Within r²SCAN+rVV10, a Cl atom (in AlCl2; bonded to Al) of the adsorbed product of the step O-H* + AlCl3 → O-AlCl2* + HCl on amorphous Ta2O5 bearing 4.7 OH groups per square nanometer (at a coverage of 0.79/nm²) (remark: one small patch, and a learned potential made the glass; the surface is metastable, as it has a lower form; the product may have lower forms) is found to have a d_Cl-Al of 2.16 Å and a vertical offset Δz from the highest non-H atom of the pre-adsorption surface of 1.9 Å. Within r²SCAN+rVV10, a Cl atom (in AlCl2; bonded to Al; accepting an H bond from N; one of 2 alike) of the adsorbed product of the step N-H* + AlCl3 → N-AlCl2* + HCl on NH-terminated TiN(111) (1 ML of NH on the sites of the next N layer) (at a coverage of 1.08/nm²) (remark: an idealized termination; the product may have lower forms) is found to have a d_Cl-Al of 2.18 Å, a H···acceptor distance of the hydrogen bond accepted from N of 2.17 Å and a vertical offset Δz from the highest non-H atom of the pre-adsorption surface of 2.8 Å.